Computed values

LiTa3O8 [P21/c] | r2SCAN+rVV10 | bulk modulus K 126 GPa
monoclinic GaIn7O12 [C2/c, monoclinic] | DFT-r2SCAN | bulk modulus K 172 GPa
rhombohedral Ti2ZrC2 [R-3m, rhombohedral] | DFT (LDA) | bulk modulus K 158 GPa
tetragonal MgCaSb [P4/nmm, tetragonal] | DFT-PBEsol | bulk modulus K 42 GPa
orthorhombic MoVB2 [Amm2, orthorhombic] | DFT-r2SCAN | bulk modulus K 307 GPa
orthorhombic AlY3C3 [Pmma, orthorhombic] | r2SCAN+rVV10 | bulk modulus K 89 GPa
orthorhombic Zn5Te4S [Imm2, orthorhombic] | r2SCAN+rVV10 | bulk modulus K 56 GPa
hexagonal SnPdTb [P-62m, hexagonal] | DFT-r2SCAN | bulk modulus K 104 GPa
tetragonal Al3TaTi4 [P4/mmm, tetragonal] | DFT-r2SCAN | bulk modulus K 125 GPa
Ti5Co2Zn4 [I4/mmm] | DFT-r2SCAN | bulk modulus K 126 GPa
ScZrSn [P63/mmc] | DFT-r2SCAN | bulk modulus K 90 GPa
monoclinic Ag5YSr2S6 [C2/m, monoclinic] | DFT-r2SCAN | bulk modulus K 63 GPa
Magnéli phase tetravanadium heptoxide | r2SCAN+U+rVV10 | bulk modulus K 221 GPa
Ag2Cd3 [C2/m] | DFT-r2SCAN | bulk modulus K 80 GPa
MoSi [P4/nmm] | DFT-PBEsol | bulk modulus K 236 GPa
monoclinic Sn3Na2I8 [C2/m, monoclinic] | r2SCAN+rVV10 | bulk modulus K 17 GPa